First-principles data

Calculations on Sr2Au3SnGe4 (P-4m2) with DFT-r2SCAN yield a DOS(E_F) (with SOC) of 0.29 per eV per atom.